Simulation summary

crystal, space group, theory, remark, net spin moment [μB/atom]
AgSi2AsS6, C2/c, DFT-r2SCAN, -, 0.00
SmMo6Se8, R-3, DFT-r2SCAN, 4f moments left out, 0.00
AlB2-type MoB2, -, DFT-r2SCAN, -, 0.00
Tl2ReBr6, I4/m, r2SCAN+rVV10, -, 0.00
Ta2BeB6, P6/mmm, DFT-r2SCAN, -, 0.00
ordered PdBr0.5Cl1.5, P-1, r2SCAN+rVV10, -, 0.00
ZrMnCoRh, F-43m, DFT-r2SCAN, -, 1.28
ScMn6Ge6, Immm, DFT-r2SCAN, -, 0.99
CsBaP7, P21/m, r2SCAN+rVV10, -, 0.00
Y3Ni2PtAl3, P-62m, DFT-r2SCAN, -, 0.00
ordered Ba0.5Sr0.5S2, C2, DFT-r2SCAN, -, 0.00
Y3CHSe2, R3m, DFT-r2SCAN, -, 0.00
KNi4F12, R3, r2SCAN+U, -, 0.29
Li2MnH4, I4/mmm, DFT-r2SCAN, -, 0.00
KCaP, F-43m, r2SCANh, -, 0.00
CsCr2F6, P-1, r2SCAN+U, the magnetic order is undecided, 0.44
Li2W2P3Cl, R-3m, DFT-r2SCAN, -, 0.00
AuScF6, Cmcm, r2SCAN+rVV10, -, 0.00
Li5CuO2(O2)3, Amm2, DFT-PBE, -, 0.00
Co2Rh4GaAl, R-3m, DFT-r2SCAN, -, 0.74
ordered Ba0.75Sr0.25Al2O4, P312, DFT-r2SCAN, -, 0.00
Rb2In4O7, P-31m, DFT-r2SCAN, -, 0.00
Zr5Os3O, P63/mcm, DFT-r2SCAN, -, 0.00
rhombohedral K2Sn2O3, R-3m, DFT-PBE, -, 0.00
SrAg2SiS4, I-42m, DFT-HSE06, -, 0.00
BaCuVS4, I-4, DFT-PBE, -, 0.00
Rb2AgBSe4, P-1, r2SCAN+rVV10, -, 0.00
TlPd3Se5, P31m, DFT-r2SCAN, -, 0.00
Cu2GeSe2S, Imm2, r2SCAN+rVV10, -, 0.00
NaAgH2, C2/c, DFT-r2SCAN, -, 0.00
Li4ReO5, I4/m, DFT-r2SCAN, -, 0.00
MoNiP8, P-31c, DFT-r2SCAN, -, 0.00